Computed values

Calculations on tetragonal Ba4Sc2TaSnO12 (space group I4/mmm, #139) with WC (remark: doubtful: it includes the strain energy of another functional's geometry) yield an energy of mixing from Ba2ScSnO6 and Ba2ScTaO6 in the P4/mmm structure of -19.62 meV/atom.

Calculations on tetragonal Sr2SbBr (space group I41/amd, #141) with PET-MAD-S 1.6 (machine-learned potential) (remark: without LO-TO splitting) yield a highest zone-center phonon frequency of 148 cm-1.

With PBEsol, we obtain for a neutral scandium monovacancy (VSc) in tetragonal Sc2ZrIr9 (space group P4/mmm, #123) (24-atom simulation cell) a density of states within about 0.4 eV of the Fermi level of 0.878 states/eV per atom.

With SevenNet-l3i5 (machine-learned potential), we obtain for tetragonal Pt2Co2SiGe (space group P4mm, #99) an elastic constant C44 of 12.23 GPa and a Poisson's ratio (Hill average) of 0.432.

Calculations on a neutral P-on-As antisite in Cs2Sr2PAs (space group P4mm) (24-atom cell) with HISS yield a calculated widest gap near the Fermi level of 1.986 eV and a calculated gap between filled and empty levels of 1.986 eV.

Calculations on monoclinic Cd6TeS4Se (space group Cm, #8) with r²SCAN yield a calculated band gap of 0.9 eV.

Calculations on monoclinic Nb9Pd25Ge2 (space group C2, #5) (two widely spaced dopants) with HISS yield a density of states within about 0.4 eV of the Fermi level of 0.434 states/eV per atom.

With WC, we obtain for gallium incorporated on the gold sublattice (GaAu) in cubic Au12Ge (space group Im-3, #204) (1/24 substitution) a density of states within about 0.4 eV of the Fermi level of 0.320 states/eV per atom.

With HSE06, we obtain for tetragonal Y3ScIn4 (space group P4/mmm, #123) (remark: doubtful: it includes the strain energy of another functional's geometry) a formation energy of -0.6 eV/atom.

Calculations on the (10-11) surface of CaSnO3 (space group R-3) (18.2 Å film) with LDA (remark: doubtful: it includes the strain energy of another functional's geometry) yield a surface energy of 1.6 J/m2.

With optB88-vdW, we obtain for monoclinic Ca2MgCo2 (space group C2/m, #12) a net magnetic moment of 0.3 μB/atom.

With HSE06, we obtain for the (11-20) face of trigonal RbCrVCl6 (space group P312, #149) (9.3 Å thick film) a calculated band gap of 1.1 eV.

Calculations on Ti substituting for Si (site 3 of 3) in open-framework Si (Si24) (space group Cmcm) (1 in 36) with LDA (remark: doubtful: it includes the strain energy of another functional's geometry) yield a substitution energy of 2.4 eV.

Calculations on a (10-10) film of Zr6VGa2 (about 13 Å thick (on the ordered crystal's own axes), with Al for the outermost Ga) with HISS (remark: doubtful) yield a work function of 3.8 eV.

With optPBE-vdW, we obtain for a neutral fluorine monovacancy (VF) (next to 6 F and 3 Y) in trigonal yttrium(III) fluoride (space group P-3c1, #165) (24-atom simulation cell) a calculated widest gap near the Fermi level of 5.415 eV and a calculated gap between filled and empty levels of 0.881 eV.

Calculations on CaIrP (space group I41md) with HSE06 (remark: doubtful: it includes the strain energy of another functional's geometry) yield a formation energy of -1.0 eV/atom.